DFT-r2SCAN run on Zr2BeC2 [P63/mmc] finished: formation energy = -0.79 eV/atom
r²SCAN+D4 run on Bi2IrRhTi2 [I-42d] finished: formation energy = -0.58 eV/atom
DFT-r2SCAN run on CoNa2GeO4 [Pc] finished: formation energy = -1.74 eV/atom
HSEsol run on HfLuRbO4 [Pmma] finished: formation energy = -3.23 eV/atom
DFT-r2SCAN run on NaMgPtH6 [F-43m] finished: formation energy = -0.24 eV/atom
DFT-r2SCAN run on HgRb2Cl2F2 [I4/mmm] finished: formation energy = -2.06 eV/atom
DFT-r2SCAN run on GaBa2CsTe4 [I-42m] finished: formation energy = -1.39 eV/atom
r²SCAN+rVV10 run on LuTlOS [P63mc] finished: formation energy = -2.32 eV/atom
DFT-PBE run on Ni2Mn2GeAs [P-4m2] finished: formation energy = -0.18 eV/atom
DFT-HSE06 run on TiNa2O3 [C2/m] finished: formation energy = -2.50 eV/atom; vs lab value: TiNa2O3 (phase not stated): formation enthalpy = -1576.1 kJ/mol (298 K)
HSEsol run on AlGaNa2Te4 [I-42m] finished: formation energy = -0.75 eV/atom
DFT-PBE run on CaHfSiO5 [C2/c] finished: formation energy = -3.18 eV/atom
r²SCAN+rVV10 run on KNa5O3 [R-3m] finished: formation energy = -1.33 eV/atom
r²SCAN+rVV10 run on Rb2O [I4/m] finished: formation energy = -1.03 eV/atom; vs lab value: Rb2O (antifluorite, Fm-3m): formation enthalpy = -330 kJ/mol (298 K)
DFT-r2SCAN run on AlCo4P3 [Pc] finished: formation energy = -0.50 eV/atom
DFT-r2SCAN run on KB2PO6 [P21] finished: formation energy = -2.47 eV/atom
r²SCAN+U run on yavapaiite-type KTiS2O8 finished: formation energy = -2.13 eV/atom
r²SCAN+rVV10 run on Pd2S3Br [C2/m] finished: formation energy = -0.33 eV/atom
DFT-r2SCAN run on Sr12O26 [P-1] finished: formation energy = -1.96 eV/atom
DFT-r2SCAN run on TiMgLi2O4 [P4/nmm] finished: formation energy = -2.87 eV/atom
DFT-PBE run on M'-fergusonite TaHoO4 finished: formation energy = -3.27 eV/atom
DFT-PBE run on Cu5YS4 [P2/m] finished: formation energy = -0.63 eV/atom
DFT-r2SCAN run on OsLiBr2F4 [I4/m] finished: formation energy = -1.76 eV/atom
r²SCAN+rVV10 run on BiOBr [Pnma] finished: formation energy = -1.20 eV/atom; vs lab value: BiOBr (P4/nmm): formation enthalpy = -297 kJ/mol